DFT results

| Compound | Space group | Case | measured | Functional | Remark | E_vac − EF [eV] |
|---|---|---|---|---|---|---|
| PdAu4 | C2/m | (001) surface, 6.0 Å film | - | revPBE | - | 4.55 |
| AuSn4 | - | (001)-oriented slab, about 10 Å thick, with Bi for the outermost Sn | - | rev-vdW-DF2 | - | 3.99 |
| ScSbSeTe2 | - | neutral Te vacancy (next to 3 Sc) in a sheet, 35-atom cell | - | optB88-vdW | doubtful | 4.76 |
| InSb(010) slab | Pmmn, No. 59 | 12.2 Å film | InSb (zinc blende, F-43m): work function = 4.77 eV | PBE | - | 4.21 |